Formula & Space group & System & Theory & Relative coherence contribution to the lattice thermal conductivity at 300 K (BTE, machine-learned potential) [%] & Relative weight of the four-phonon channel in the scattering of phonons that carry heat, from MLIP-based Boltzmann transport at 300 K [%] & Thermal-conductivity-weighted median phonon mean free path at 300 K from the BTE with a machine-learning interatomic potential [nm] & Lattice thermal conductivity along the a axis at 300 K from the Boltzmann transport equation with a machine learning interatomic potential [W/m·K] & MLIP-BTE κ$_{l}$ ∥ b at 300 K [W/m·K] & Lattice thermal conductivity along the c axis at 300 K (BTE, MLIP) [W/m·K] \\
\hline
MgMnAl$_{2}$O$_{6}$ & R3, rhombohedral & temperature: 300 & Boltzmann equation in PET-OMat, on a structure that the potential relaxed and DFT didn't & 2.00 & 3.0 & 40.7 & 18.35 & 18.35 & 17.61 \\
ZrSn$_{2}$O$_{6}$ & P4$_{2}$/mnm, tetragonal & temperature: 300 & Boltzmann equation in PET-MAD, on a structure that the potential relaxed and DFT didn't & 2.00 & 4.0 & 68.2 & 24.57 & 24.57 & 28.14 \\